Formula, Space group, System, Theory, Remark, E_vac − EF [eV]
MgNi6Ge6, P6/mmm, "(10-11) surface, 11.4 Å film", r2SCAN meta-GGA, -, 3.91
orthorhombic Zn5PtLa6 (010), Cmmm, 7.8 Å film, r2SCAN meta-GGA, -, 3.14
PtNi5, P-3m1, "(10-10) surface, 8.9 Å film", r2SCAN meta-GGA, -, 4.76
tetragonal GaPtZr4 (100), I422, 6.7 Å film, HSE06 hybrid DFT, -, 3.25
AlW2, -, "thin film exposing the (11-20) face, about 13 Å thick ({110} on the underlying cubic axes)", HSE06 hybrid DFT, -, 5.05
tetragonal PtCaGeSi2 (100), I4mm, 10.7 Å film, HSE06 hybrid DFT, -, 4.09
orthorhombic Nb2TaGe6 (001), C222, 20.2 Å film, DFT-LDA, -, 4.54
Sc4SiPS2, -, "(100) film, about 10 Å thick, with In for the outermost Sc", r2SCAN meta-GGA, -, 3.95
orthorhombic VLuO3 (001), Pnma, 5.1 Å film, WC, -, 3.42
Ni4Pd, -, "thin film exposing the (100) face, about 7 Å thick ({211} on the underlying cubic axes), with Fe for the outermost Ni", WC, -, 4.23
tetragonal PtZr2Mg (110), P4mm, 9.4 Å film, mBEEF, -, 3.88
hexagonal In3FeSc3Ge2 (10-10), P-62m, 6.1 Å film, DFT (PBEsol), -, 3.79
Bi2SnBa, -, "thin film exposing the (001) face, about 9 Å thick (on the ordered crystal's own axes)", rev-vdW-DF2, doubtful, 3.96
tetragonal Pt2CoFe (100), I4/mmm, 3.8 Å film, r2SCAN meta-GGA, -, 5.02
cubic TaH2 (111), Fm-3m, 15.6 Å film, r2SCAN+SOC, -, 4.03
monoclinic ordered Mn2Ga0.5Al2.5 (010), C2/m, 7.9 Å film, DFT (PBEsol), -, 4.63
Mg2Sc2Ir4B, I4/mmm, "(101) surface, 14.0 Å film", GAM, -, 3.89
Fe2CoPtB2, Fmm2, "(110) surface, 7.4 Å film", HSE06 hybrid DFT, doubtful, 4.45
IrCo2NiGa4, R-3m, "(10-10) surface, 5.9 Å film", r2SCAN meta-GGA, -, 4.66
Zr4Co, Ibam, "(110) surface, 10.9 Å film", r2SCAN meta-GGA, -, 3.13
Ni3Fe, P63/mmc, "(0001) surface, 4.0 Å film", r2SCAN meta-GGA, -, 4.96
tetragonal PdTi (110), P4/mmm, 9.9 Å film, HSE06 hybrid DFT, -, 4.02
tetragonal Rh8Ti (110), I4/mmm, 17.1 Å film, HSE06 hybrid DFT, -, 4.80
monoclinic CrV4Ti (010), C2/m, 10.4 Å film, optB88-vdW, -, 4.17
hexagonal Ta3Te4 (0001), P63/m, 3.6 Å film, HSE06 hybrid DFT, -, 4.15
PtHg, P4/mmm, "(110) surface, 12.6 Å film", SG4, -, 4.63
Y2RhNiAl, Imm2, "(100) surface, 6.2 Å film", HSE06 hybrid DFT, -, 3.29
tetragonal PdTa (110), P4/mmm, 9.8 Å film, r2SCAN-L, -, 4.21
trigonal Sn3Cu2Au (10-10), P-3m1, 7.3 Å film, r2SCAN meta-GGA, -, 4.31
AsS2, -, "neutral As antisite on the S site (next to 1 S) in a sheet, 30-atom cell", vdW-DF2, doubtful, 5.64
YNi6Ge6, P6/mmm, "(10-11) surface, 11.5 Å film", r2SCAN+rVV10, -, 4.79
tetragonal Hf8Si (100), I4/mmm, 18.6 Å film, MS0, -, 3.56